Relaxed structures from a DFT study of Ni on Ga's site at the Ga core of the 30° Shockley partial in GaP (F-43m)

They can include metastable forms and reference structures, such as a clean host or a free molecule. Learned potentials proposed many of the starting structures, and made any amorphous part.

The defect in the dipole's cell (Ga287NiP288, net moment 1 μB), relaxed in r2SCAN:
576
Lattice="20.6184 -18.908 0.9328 19.5518 18.908 -0.8187 0 0 15.4207" pbc="T T T"
P 12.013 9.048 -0.338
Ga 27.622 9.822 -0.272
P 16.533 5.898 -0.168
Ga 25.438 6.673 -0.181
P 18.739 9.035 -0.154
P 25.409 9.03 -0.194
Ga 14.255 9.838 -0.229
P 14.275 12.209 -0.217
Ga 16.6 3.541 -0.1
Ga 23.284 3.528 -0.069
P 23.221 5.887 -0.132
Ga 18.766 6.675 -0.135
Ga 20.967 9.814 -0.147
P 20.968 12.175 -0.12
Ga 16.52 12.981 -0.139
Ga 23.189 12.957 -0.145
P 16.578 15.344 -0.07
P 23.211 15.317 -0.077
P 21.068 2.741 -0.05
Ga 18.821 16.138 -0.035
P 12.474 -0.442 0.145
P 18.966 -0.4 0.076
Ga 14.63 0.397 0.061
Ga 21.182 0.383 0.065
Ga 19.101 -2.758 0.181
Ga 12.494 -2.809 0.28
Ga 25.818 -2.752 0.252
P 28.164 -6.673 0.4
P 30.415 -3.452 0.408
Ga 10.316 -6.062 0.451
Ga 30.401 -5.835 0.492
P 10.347 -3.747 0.457
P 8.07 -6.743 0.571
Ga 5.864 -2.794 0.686
Ga 32.679 -2.691 0.805
P 5.907 -0.415 0.821
Ga 3.759 0.423 0.921
P 39.603 -0.399 1.028
Ga 37.384 0.401 1.063
P 4.059 2.772 1.15
P 32.835 -0.343 1.168
Ga 6.329 3.542 1.218
P 6.384 5.904 1.321
Ga 33.148 3.599 1.423
P 33.194 5.949 1.468
Ga 8.638 6.662 1.504
P 9.215 -0.604 1.617
P 10.986 2.697 1.629
P 30.938 2.881 1.602
Ga 28.764 6.709 1.609
P 28.746 9.06 1.631
Ga 10.892 9.861 1.565
Ga 13.214 3.532 1.739
P 13.161 5.894 1.664
P 26.558 5.901 1.738
Ga 15.399 6.684 1.741
P 15.381 9.048 1.713
Ga 24.301 9.809 1.743
Ga 26.613 3.54 1.799
P 19.885 5.888 1.803
Ga 22.11 6.669 1.797
P 22.079 9.028 1.778
Ga 17.619 9.826 1.767
P 17.631 12.189 1.792
P 24.294 12.167 1.766
Ga 19.863 12.972 1.814
P 28.863 -0.394 1.932
P 17.725 2.747 1.853
P 24.404 2.745 1.864
Ga 19.95 3.529 1.867
P 19.912 15.335 1.886
Ga 22.14 16.131 1.875
P 15.654 -0.4 2.043
P 22.314 -0.406 2.003
Ga 11.306 0.373 1.998
Ga 17.867 0.392 2.007
Ga 24.521 0.387 1.983
P 17.996 -16.143 2.097
Ga 20.223 -15.347 2.074
P 20.231 -3.545 2.118
Ga 15.779 -2.759 2.139
Ga 22.455 -2.763 2.126
P 20.29 -12.985 2.157
Ga 15.857 -12.185 2.213
Ga 22.522 -12.199 2.172
P 15.864 -9.828 2.242
P 22.546 -9.837 2.204
Ga 18.084 -9.046 2.202
P 18.064 -6.687 2.19
P 24.774 -6.693 2.229
Ga 20.287 -5.904 2.178
P 13.573 -3.563 2.225
P 26.968 -3.54 2.218
Ga 30.924 0.623 2.231
Ga 24.782 -9.055 2.251
Ga 13.611 -5.924 2.263
Ga 27.01 -5.9 2.301
Ga 9.19 -2.893 2.308
Ga 29.199 -2.711 2.262
P 29.278 -9.865 2.398
Ga 11.418 -9.082 2.368
P 11.404 -6.73 2.398
P 31.529 -6.667 2.451
Ga 6.958 -5.967 2.513
Ga 33.78 -5.904 2.642
P 6.975 -3.614 2.561
Ga 7.215 0.389 2.628
P 33.832 -3.542 2.711
Ga 36.097 -2.773 2.805
P 2.718 -0.406 2.846
Ga 0.514 0.404 2.889
P 36.325 -0.414 2.993
Ga 34.134 0.371 3.063
P 7.5 2.709 3.133
P 34.244 2.757 3.305
Ga 32.096 6.72 3.418
Ga 9.779 3.445 3.481
P 9.773 5.835 3.464
P 29.86 6.012 3.545
P 12.013 9.045 3.519
Ga 29.886 3.689 3.552
Ga 12.012 6.665 3.567
Ga 14.256 9.831 3.631
Ga 27.637 9.819 3.581
P 14.275 12.198 3.649
P 14.35 2.743 3.71
P 27.728 2.755 3.722
P 16.526 5.893 3.686
P 23.232 5.889 3.724
Ga 18.76 6.674 3.72
Ga 25.451 6.678 3.672
P 18.738 9.036 3.698
P 25.418 9.036 3.661
Ga 20.968 9.819 3.707
P 20.977 12.182 3.731
Ga 16.518 12.974 3.724
Ga 23.202 12.969 3.707
P 21.079 2.744 3.806
Ga 16.588 3.532 3.758
Ga 23.295 3.529 3.787
P 16.573 15.336 3.802
P 23.254 15.335 3.772
Ga 18.812 16.132 3.828
P 19.01 -0.4 3.931
P 25.61 -0.406 3.944
Ga 14.476 0.392 3.939
Ga 21.219 0.387 3.925
Ga 27.806 0.374 3.884
P 21.326 -16.138 3.995
Ga 16.898 -15.346 4.046
Ga 23.567 -15.341 4.014
Ga 19.116 -2.758 4.038
P 12.232 -0.419 4.043
P 16.959 -12.982 4.124
P 23.638 -12.981 4.103
Ga 19.181 -12.195 4.094
P 19.197 -9.832 4.126
Ga 21.425 -9.049 4.128
P 21.409 -6.688 4.114
Ga 16.953 -5.906 4.12
Ga 23.641 -5.909 4.142
P 16.902 -3.548 4.063
P 23.588 -3.55 4.076
Ga 12.44 -2.773 4.139
Ga 25.818 -2.758 4.114
Ga 25.881 -12.2 4.17
P 25.914 -9.833 4.192
Ga 14.758 -9.052 4.182
P 14.738 -6.697 4.176
P 12.546 -9.846 4.265
Ga 28.158 -9.046 4.299
P 28.17 -6.668 4.253
Ga 10.261 -5.907 4.314
Ga 30.411 -5.833 4.343
P 10.222 -3.514 4.327
P 30.438 -3.445 4.255
P 8.064 -6.731 4.427
Ga 5.934 -2.793 4.534
Ga 32.731 -2.734 4.649
P 6.183 -0.424 4.628
Ga 3.935 0.397 4.737
Ga 31.015 0.617 4.719
P 39.578 -0.407 4.911
P 33.074 -0.411 5.024
Ga 37.379 0.403 4.966
P 4.088 2.759 4.992
Ga 6.345 3.531 5.057
P 6.393 5.898 5.164
Ga 33.189 3.612 5.26
P 33.21 5.958 5.326
P 30.998 2.861 5.43
Ga 8.642 6.663 5.352
Ga 10.892 9.864 5.42
P 10.943 2.672 5.508
P 13.149 5.877 5.524
Ga 28.764 6.718 5.506
P 28.746 9.066 5.502
Ga 13.193 3.508 5.604
Ga 26.62 3.538 5.641
P 26.561 5.9 5.597
Ga 15.392 6.671 5.598
Ga 22.11 6.67 5.647
P 15.38 9.035 5.57
P 22.077 9.028 5.631
Ga 17.618 9.817 5.622
Ga 24.298 9.807 5.596
P 17.636 12.179 5.646
P 24.287 12.163 5.625
P 17.729 2.749 5.703
P 24.411 2.744 5.724
Ga 19.952 3.531 5.718
P 19.885 5.89 5.655
Ga 19.868 12.969 5.666
P 19.923 15.331 5.733
Ga 22.15 16.135 5.716
P 15.673 -0.404 5.839
P 29.09 -0.337 5.784
Ga 17.878 0.393 5.828
Ga 20.223 -15.34 5.933
P 22.328 -0.402 5.879
Ga 24.542 0.386 5.872
P 17.997 -16.138 5.959
P 20.291 -12.979 6.014
Ga 22.522 -12.189 6.029
Ga 20.291 -5.901 6.037
P 13.576 -3.567 6.046
P 20.235 -3.542 5.98
Ga 15.78 -2.762 5.979
Ga 22.46 -2.76 5.987
Ga 11.175 0.364 6.047
Ga 15.87 -12.177 6.068
P 15.87 -9.822 6.102
P 22.55 -9.827 6.059
Ga 18.09 -9.041 6.06
Ga 24.787 -9.045 6.108
P 18.067 -6.683 6.051
P 24.786 -6.68 6.084
Ga 13.616 -5.926 6.104
P 27.001 -3.518 6.07
Ga 29.24 -2.678 6.111
Ga 11.42 -9.082 6.193
P 11.407 -6.733 6.191
Ga 27.026 -5.885 6.154
P 29.28 -9.864 6.251
P 31.529 -6.663 6.309
Ga 6.952 -5.978 6.378
Ga 9.157 -2.89 6.375
Ga 33.781 -5.91 6.508
P 6.949 -3.629 6.453
P 33.832 -3.547 6.59
P 2.768 -0.402 6.639
Ga 36.091 -2.764 6.674
Ga 0.567 0.406 6.702
Ga 7.08 0.408 6.681
P 36.283 -0.399 6.894
Ga 34.08 0.439 6.982
P 7.46 2.737 7.01
P 9.155 -0.597 7.061
P 34.245 2.796 7.175
Ga 9.755 3.465 7.349
P 9.764 5.848 7.321
Ga 32.096 6.726 7.275
Ga 29.921 3.558 7.408
P 29.89 5.925 7.405
Ga 12.008 6.669 7.422
P 12.013 9.047 7.373
Ga 27.623 9.82 7.44
P 16.532 5.899 7.542
Ga 25.441 6.672 7.527
P 25.41 9.029 7.515
Ga 14.258 9.825 7.487
P 14.283 12.191 7.506
P 14.372 2.743 7.563
P 27.729 2.771 7.581
Ga 16.598 3.542 7.609
Ga 23.289 3.528 7.639
P 23.223 5.887 7.578
Ga 18.764 6.677 7.574
P 18.737 9.036 7.555
Ga 20.966 9.816 7.562
P 20.967 12.176 7.59
Ga 16.527 12.97 7.576
Ga 23.188 12.959 7.564
P 16.593 15.33 7.649
P 23.21 15.319 7.633
Ga 27.965 0.428 7.718
P 21.071 2.742 7.659
Ga 18.835 16.133 7.68
P 21.343 -16.137 7.842
P 18.973 -0.397 7.789
P 25.731 -0.389 7.794
Ga 14.626 0.397 7.771
Ga 21.192 0.385 7.781
Ga 16.912 -15.339 7.911
Ga 23.581 -15.342 7.858
P 23.644 -12.981 7.95
P 16.886 -3.541 7.92
P 23.609 -3.537 7.93
Ga 19.104 -2.755 7.893
P 12.471 -0.443 7.855
P 16.966 -12.976 7.983
Ga 19.187 -12.19 7.952
Ga 25.888 -12.207 8.019
P 19.205 -9.828 7.983
P 25.917 -9.837 8.045
Ga 14.749 -9.048 8.038
Ga 21.432 -9.043 7.985
P 14.724 -6.689 8.034
P 21.42 -6.682 7.969
Ga 16.943 -5.901 7.976
Ga 23.653 -5.898 7.997
Ga 12.493 -2.81 7.99
Ga 25.845 -2.746 7.966
P 12.528 -9.826 8.122
P 28.17 -6.668 8.109
P 30.427 -3.442 8.122
Ga 28.159 -9.048 8.154
Ga 10.315 -6.062 8.161
Ga 30.408 -5.832 8.203
P 10.345 -3.747 8.167
P 8.07 -6.745 8.282
Ga 5.862 -2.793 8.396
Ga 32.707 -2.719 8.513
P 5.906 -0.414 8.531
Ga 3.758 0.424 8.632
P 39.662 -0.408 8.748
Ga 37.466 0.4 8.79
P 32.937 -0.371 8.88
P 4.058 2.773 8.86
Ga 6.328 3.543 8.928
P 6.384 5.905 9.031
Ga 33.198 3.618 9.148
P 33.209 5.963 9.184
Ga 8.638 6.663 9.215
P 9.213 -0.604 9.325
P 10.985 2.697 9.339
Ga 28.766 6.71 9.335
P 28.746 9.061 9.347
Ga 10.892 9.863 9.276
P 30.994 2.879 9.378
Ga 13.213 3.532 9.45
P 13.16 5.894 9.375
P 26.559 5.903 9.447
P 15.383 9.043 9.43
Ga 26.611 3.543 9.51
P 19.883 5.89 9.511
Ga 15.399 6.681 9.455
Ga 22.108 6.671 9.504
P 22.078 9.03 9.487
Ga 17.62 9.822 9.481
Ga 24.299 9.81 9.451
P 17.634 12.184 9.508
P 24.293 12.168 9.475
Ga 19.866 12.969 9.528
P 17.723 2.748 9.561
P 24.407 2.745 9.57
Ga 19.948 3.531 9.573
P 19.916 15.331 9.603
Ga 22.143 16.13 9.589
P 22.344 -0.4 9.709
Ga 11.304 0.373 9.708
Ga 17.863 0.393 9.713
Ga 24.565 0.388 9.694
P 18.02 -16.14 9.813
Ga 20.24 -15.341 9.787
P 20.239 -3.54 9.827
Ga 15.778 -2.758 9.849
Ga 22.465 -2.757 9.836
P 15.651 -0.399 9.751
P 29.001 -0.363 9.755
P 20.299 -12.98 9.869
Ga 15.872 -12.176 9.926
Ga 22.53 -12.194 9.883
P 22.552 -9.831 9.915
Ga 18.091 -9.04 9.913
P 18.069 -6.682 9.9
P 24.784 -6.683 9.94
Ga 20.293 -5.899 9.888
P 13.572 -3.563 9.935
P 26.992 -3.524 9.933
P 15.871 -9.821 9.953
Ga 24.788 -9.047 9.961
Ga 13.611 -5.923 9.974
Ga 27.021 -5.889 10.012
Ga 9.189 -2.892 10.018
Ga 29.235 -2.713 10.003
Ga 31.107 0.623 10.017
P 29.278 -9.864 10.109
Ga 11.418 -9.079 10.081
P 11.403 -6.728 10.109
P 31.528 -6.664 10.166
Ga 6.957 -5.965 10.222
P 6.974 -3.612 10.27
Ga 7.213 0.39 10.339
Ga 33.782 -5.911 10.356
P 33.837 -3.549 10.428
Ga 36.106 -2.784 10.517
P 2.733 -0.408 10.566
Ga 0.534 0.404 10.616
P 36.39 -0.43 10.7
Ga 34.228 0.38 10.749
P 7.499 2.709 10.844
P 34.279 2.76 11.021
Ga 32.096 6.718 11.134
Ga 9.779 3.445 11.191
P 9.773 5.835 11.174
P 12.013 9.045 11.229
Ga 29.878 3.667 11.307
P 29.865 5.995 11.265
Ga 12.012 6.665 11.277
Ga 14.254 9.833 11.345
Ga 27.633 9.827 11.29
P 14.35 2.743 11.42
P 27.707 2.775 11.437
P 16.527 5.891 11.398
P 23.228 5.89 11.43
Ga 18.761 6.673 11.431
Ga 25.445 6.681 11.38
P 18.739 9.034 11.411
P 25.415 9.039 11.368
Ga 20.968 9.818 11.418
P 14.273 12.202 11.365
P 20.978 12.181 11.444
Ga 16.518 12.973 11.438
Ga 23.204 12.968 11.419
P 21.074 2.744 11.51
Ga 16.588 3.531 11.468
Ga 23.289 3.531 11.49
P 16.571 15.334 11.519
P 23.256 15.334 11.486
Ga 18.811 16.13 11.543
P 19.006 -0.401 11.632
Ga 14.475 0.392 11.649
Ga 21.214 0.387 11.619
P 21.333 -16.137 11.712
Ga 23.571 -15.341 11.728
Ga 19.115 -2.759 11.745
P 25.649 -0.394 11.66
Ga 27.856 0.414 11.67
Ga 16.922 -15.338 11.761
P 16.968 -12.977 11.837
P 23.64 -12.98 11.815
Ga 19.188 -12.19 11.806
P 19.201 -9.828 11.837
Ga 21.429 -9.044 11.839
P 21.414 -6.684 11.824
Ga 16.952 -5.907 11.829
P 16.901 -3.548 11.772
P 23.597 -3.542 11.785
Ga 12.44 -2.773 11.85
Ga 25.829 -2.747 11.829
P 12.231 -0.418 11.752
Ga 25.882 -12.2 11.882
P 25.914 -9.833 11.903
Ga 14.757 -9.054 11.893
P 14.737 -6.698 11.886
Ga 23.646 -5.902 11.853
P 12.544 -9.847 11.976
Ga 28.156 -9.047 12.011
P 28.166 -6.67 11.966
Ga 10.26 -5.905 12.025
P 10.221 -3.512 12.037
P 30.425 -3.456 11.989
P 8.061 -6.725 12.136
Ga 30.404 -5.839 12.062
Ga 5.935 -2.792 12.245
Ga 32.694 -2.684 12.321
P 6.187 -0.424 12.342
P 32.895 -0.309 12.536
Ga 3.94 0.396 12.456
P 39.578 -0.408 12.631
Ni 30.908 0.534 12.58
Ga 37.378 0.402 12.69
P 4.09 2.759 12.707
Ga 6.347 3.531 12.769
P 6.394 5.898 12.875
Ga 33.127 3.569 12.96
P 33.192 5.929 13.033
P 30.965 2.702 13.111
Ga 8.643 6.663 13.063
Ga 10.893 9.863 13.131
P 10.944 2.673 13.219
P 13.149 5.877 13.234
Ga 28.756 6.728 13.21
P 28.742 9.073 13.207
Ga 13.194 3.508 13.315
P 26.551 5.91 13.305
Ga 15.392 6.671 13.31
P 15.38 9.037 13.282
P 22.077 9.027 13.342
Ga 17.619 9.818 13.334
Ga 24.298 9.806 13.307
P 24.288 12.162 13.336
P 17.729 2.748 13.413
P 24.391 2.746 13.428
Ga 19.952 3.53 13.427
Ga 26.594 3.551 13.358
P 19.885 5.888 13.365
Ga 22.11 6.668 13.357
P 17.636 12.18 13.359
Ga 19.868 12.968 13.378
P 19.922 15.331 13.447
Ga 22.15 16.134 13.429
P 15.672 -0.405 13.548
Ga 17.878 0.392 13.534
Ga 20.226 -15.341 13.65
P 22.301 -0.407 13.572
P 29.085 -0.293 13.576
Ga 24.505 0.386 13.556
P 18.002 -16.14 13.677
P 20.292 -12.98 13.727
Ga 22.522 -12.189 13.741
Ga 20.286 -5.906 13.746
P 20.229 -3.547 13.688
Ga 15.78 -2.763 13.688
Ga 22.453 -2.763 13.693
Ga 15.854 -12.194 13.778
P 15.862 -9.834 13.812
P 22.549 -9.828 13.77
Ga 18.083 -9.049 13.77
Ga 24.786 -9.045 13.819
P 18.062 -6.689 13.76
P 24.783 -6.681 13.795
Ga 13.616 -5.927 13.814
P 13.575 -3.568 13.756
P 26.995 -3.516 13.786
Ga 29.227 -2.643 13.836
Ga 11.177 0.364 13.758
Ga 11.417 -9.082 13.904
P 11.406 -6.733 13.9
Ga 27.022 -5.882 13.868
P 29.28 -9.864 13.962
P 31.525 -6.664 14.021
Ga 6.951 -5.976 14.089
Ga 9.158 -2.89 14.087
Ga 33.767 -5.876 14.206
P 6.95 -3.628 14.165
P 33.799 -3.499 14.28
Ga 36.066 -2.75 14.375
P 2.763 -0.402 14.355
Ga 0.558 0.403 14.422
Ga 7.084 0.408 14.394
P 36.174 -0.381 14.566
Ga 33.921 0.443 14.623
P 7.462 2.737 14.721
P 9.157 -0.598 14.773
P 34.209 2.788 14.876
Ga 29.9 3.543 15.046
P 9.766 5.848 15.032
Ga 32.081 6.714 14.978
Ga 9.756 3.465 15.06
P 29.874 5.917 15.092
Ga 12.009 6.669 15.133
P 14.374 2.743 15.274
P 27.698 2.77 15.28
Ga 27.822 0.413 15.392
P 25.626 -0.402 15.489
P 21.341 -16.139 15.558
Ga 16.883 -15.349 15.615
Ga 23.579 -15.343 15.571
P 16.884 -3.545 15.63
P 23.589 -3.549 15.639
P 16.953 -12.986 15.692
P 23.643 -12.983 15.661
Ga 19.176 -12.197 15.661
Ga 25.887 -12.21 15.73
P 19.197 -9.836 15.693
Ga 14.744 -9.054 15.747
Ga 21.424 -9.05 15.695
P 14.721 -6.694 15.743
P 21.411 -6.69 15.68
Ga 16.94 -5.905 15.686
Ga 23.642 -5.907 15.707
P 12.524 -9.834 15.829
P 25.914 -9.84 15.755
Ga 28.157 -9.05 15.864
